When Co$_3$AlSnS$_2$ [R$\bar{3}$m, no. 166] is calculated with HSE06 (remark: doubtful: the step to a band edge, which was taken from another method's bands, may not hold here), the calculated smallest direct gap is 1.047 eV.

When AlBP$_2$ [P$\bar{6}$2m, no. 189] is calculated with LDA (remark: doubtful), the density of states within about 0.4 eV of the Fermi level is 0.091 states/eV per atom.

We ran Tersoff (force field) on zincblende Si$_{0.5}$Ge$_{0.5}$ [F$\bar{4}$3m, no. 216] and found that its shear modulus (Hill average) is 56.96 GPa, its Young's modulus (Hill average) is 140.1 GPa, its energy relative to the wurtzite structure is 0.00 meV/atom, its Poisson's ratio (Hill average) is 0.230, its Vickers hardness (empirical estimate) is 8.601 GPa and its longitudinal speed of sound in a polycrystal is 6.424 km/s.

We ran PET-OMat-S (machine-learned potential) on LaZn$_2$Pt$_3$ [Cmmm, no. 65] (+0.8% uniaxial strain along [010]) and found that its energy relative to the unstrained cell is 0.307 meV/atom and its uniaxial stress, positive in tension is 0.682 GPa.

We ran PBE+D3(BJ) on In2Ga2Se3Te [P3m1] (-4.5% biaxial strain in the (0001) plane, other dimensions held) and found that its energy relative to the unstrained cell is 37.61 meV/atom and its mean in-plane stress, positive in tension is -5.126 GPa.

We ran SCAN on KBiTiO4 [P4/nmm] and found that its electron effective mass is 0.91 m_e.

When In$_4$GaAlP$_6$ [Cm, no. 8] (-3% uniaxial strain along [100]) is calculated with PET-MAD-S 1.6 (machine-learned potential), the volume is 23.6 Å³/atom.

We ran PBE on a sheet of Pb3GeSSe2Te (+1.5% uniaxial strain along a shortest lattice vector, other dimensions held) and found that its mean distance to the nearest neighbour is 2.751 Å, its height between the outermost atoms is 3.145 Å and its shortest distance from Pb to its first shell of neighbours is 2.791 Å.